{"formula": "CuNCO", "sg": "Cmcm", "xc": "HSE06", "calculated smallest direct gap [eV]": 3.405}
{"formula": "AlPdMg2", "sg": "P63/mmc, no. 194", "xc": "HSE06", "minimum optical phonon frequency ω_min at the Γ point (imaginary modes negative) [cm^-1]": 87.37}
{"formula": "RuPd2NiSi4", "sg": "Pm", "case": "+1% uniaxial strain along [010]", "xc": "GGA-PBEsol", "V/N [Å³ per atom]": 13.6}
{"formula": "ZnCuPdLa", "sg": "R3m, no. 160", "case": "under biaxial strain of -1.5% in the (0001) plane", "xc": "HSE06", "V/N [Å³ per atom]": 20.1}
{"formula": "TiNb2Mo4", "sg": "R3m", "xc": "GGA-PBEsol", "density of electronic states g(E) within roughly 0.2 eV on either side of the Fermi level [states/eV per atom]": 1.086}
{"formula": "Cs2I3Br", "sg": "C2/m, no. 12", "xc": "HSE06", "calculated band gap [eV]": 1.82}
{"formula": "ScTe", "sg": "P63/mmc, no. 194", "xc": "HSE06", "density of electronic states g(E) within roughly 0.2 eV on either side of the Fermi level [states/eV per atom]": 0.407}
{"formula": "IrMo2O6", "sg": "P-3m1, no. 164", "case": "under an applied pressure of 5 GPa", "xc": "PBEsol+DMFT", "remark": "not the ground state", "calculated band gap [eV]": 0.00}
{"formula": "AlGa2PAs2", "sg": "P3m1, no. 156", "xc": "r²SCAN", "unit-cell edge length a [Å]": 3.958, "lattice parameter c [Å]": 19.40, "ρ [g/cc]": 4.381, "mean nearest-neighbor separation [Å]": 2.407}
{"formula": "Co2MoTi3Si3", "sg": "Amm2, no. 38", "case": "under biaxial strain of +2% in the (001) plane", "xc": "r²SCAN", "V/N [Å³ per atom]": 13.8}
{"formula": "YbRbO2", "sg": "R-3m, no. 166", "xc": "r²SCAN", "remark": "doubtful", "direction-averaged hole mass m_h (harmonic mean) [m0]": 0.988}
{"formula": "NiCo5Ti6", "sg": "Immm, no. 71", "xc": "EAM (force field)", "remark": "without LO-TO splitting", "highest optical phonon frequency at Γ [cm^-1]": 302}
{"formula": "Al5In2P3As4", "sg": "R3m, no. 160", "case": "under an applied pressure of 1 GPa", "xc": "GGA-PBEsol", "average electron effective mass [m0]": 0.33}
{"formula": "Hf5InN4", "sg": "C2/m, no. 12", "xc": "PET-OMat-S (machine-learned potential)", "Voigt–Reuss–Hill shear modulus [GPa]": 66.14, "modulus of elasticity (Hill average) [GPa]": 176.2, "Voigt-Reuss-Hill Poisson ratio ν_VRH": 0.332, "longitudinal sound velocity v_l (polycrystalline) [km/s]": 4.624, "polycrystalline transverse sound velocity [km/s]": 2.318, "elastic-constant Debye temperature T_D [K]": 318.6}
{"formula": "AlGaY2", "sg": "P4/mmm, no. 123", "xc": "GGA-PBEsol", "elastic stiffness c13 [GPa]": 61.01, "elastic stiffness c33 [GPa]": 88.57, "elastic stiffness c44 [GPa]": 62.86, "Voigt-Reuss-Hill Poisson ratio ν_VRH": 0.285, "longitudinal sound velocity v_l (polycrystalline) [km/s]": 4.795, "polycrystalline transverse sound velocity [km/s]": 2.630}
{"formula": "Ca3STe2", "sg": "P-3m1, no. 164", "xc": "r²SCAN", "elastic-constant Debye temperature T_D [K]": 298.9}
{"formula": "fcc Kr", "sg": "Fm-3m, no. 225", "xc": "HSE06+D3", "calculated smallest direct gap [eV]": 8.646, "measured": "band gap = 11.7 eV (solid, from Wannier series limit, n=2 and 3 lines, optical exciton series)"}
{"formula": "InCo3AuNi", "sg": "P-6m2, no. 187", "xc": "TM", "net magnetic moment μ [μ_B/atom]": 0.88}
{"formula": "Ni4TiHf2Ge4", "sg": "Immm, no. 71", "xc": "SOGGA11", "remark": "doubtful: it includes the strain energy of another functional's geometry", "formation enthalpy [eV per atom]": -0.68}
{"formula": "AuAgCo4Y6", "sg": "I4/mmm, no. 139", "xc": "MACE-MPA-0 (machine-learned potential)", "elastic stiffness c44 [GPa]": 31.30, "Voigt-Reuss-Hill Poisson ratio ν_VRH": 0.306, "longitudinal sound velocity v_l (polycrystalline) [km/s]": 4.145, "polycrystalline transverse sound velocity [km/s]": 2.192, "elastic-constant Debye temperature T_D [K]": 266.1}
{"formula": "Y4FeZn3", "sg": "P4/mmm", "xc": "LDA", "remark": "doubtful: it includes the strain energy of another functional's geometry", "formation enthalpy [eV per atom]": -0.24}
{"formula": "BiAuCs2", "sg": "Cmcm, no. 63", "case": "under biaxial strain of -3% in the (100) plane", "xc": "GGA-PBEsol", "V/N [Å³ per atom]": 40.6}
{"formula": "Al2In2BP5", "sg": "Cm, no. 8", "case": "under biaxial strain of -1.2% in the (010) plane", "xc": "r²SCAN", "ΔE vs. the undeformed cell [meV per atom]": 3.687, "average in-plane stress (tensile positive) [GPa]": -2.380}
{"formula": "MgGaInO4", "sg": "R3m, no. 160", "xc": "RPA@r2SCAN", "formation enthalpy [eV per atom]": -2.31}
{"formula": "CsCl-type ZrCu", "xc": "r²SCAN", "V/N [Å³ per atom]": 17.2}
{"formula": "PbCdSe2", "sg": "Amm2", "xc": "HSE06", "remark": "doubtful: the gap is so narrow that the bands may be crossed or inverted", "calculated smallest direct gap [eV]": 1.512}
{"formula": "AlMo2TiC2 MAX phase", "xc": "r2SCAN+SOC", "formation enthalpy [eV per atom]": -0.56}
{"formula": "LiAlF6", "sg": "R-3, no. 148", "case": "at the lattice parameters of AlAgF6", "xc": "r²SCAN", "remark": "doubtful: a missing or small moment may come from starting with too little spin, or none", "density of electronic states g(E) within roughly 0.2 eV on either side of the Fermi level [states/eV per atom]": 1.159}
{"formula": "RuCr3V2", "sg": "R-3m, no. 166", "xc": "MS0", "density of electronic states g(E) within roughly 0.2 eV on either side of the Fermi level [states/eV per atom]": 0.994, "spin polarisation near the Fermi level [%]": 19.20, "maximum site-projected spin moment [μB]": 0.878}
{"formula": "MoV3N2", "sg": "P3m1, no. 156", "xc": "r2SCAN+rVV10", "V/N [Å³ per atom]": 10.8}
{"formula": "BaY2Se3", "sg": "P-3m1", "case": "P3m1 order with 17% unlike pairs", "xc": "TM", "calculated band gap [eV]": 0.00}
{"formula": "SnAuSc", "sg": "P63/mmc, no. 194", "xc": "r²SCAN", "ρ [g/cc]": 9.616, "mean nearest-neighbor separation [Å]": 2.889, "unit-cell edge length a [Å]": 4.787, "lattice parameter c [Å]": 6.277, "closest interatomic contact involving gold [Å]": 2.764}